At the DFT-LDA level, CrAsSiO in P4/nmm shows a max. atomic spin moment m_s of 3.422 μ_B.
At the mBEEF level, BiMoN3 in Cmcm, #63 shows a calculated bandgap of 0.4 eV.
At the MACE-MPA-0 (machine-learned potential) level, Gd5AsSb4 in I4/mmm, #139 shows a second-order elastic constant C44 of 21.96 GPa, a Poisson's ratio from the Hill-averaged bulk and shear moduli of 0.255, a longitudinal sound velocity v_l (polycrystalline) of 3.716 km s⁻¹, a speed of sound (shear waves, polycrystal) of 2.130 km s⁻¹ and an elastic Debye temperature θ_D of 227.2 K.
At the SevenNet-l3i5 (machine-learned potential) level, Ta2NbC2N in Cm shows a bulk elastic modulus of 297 GPa.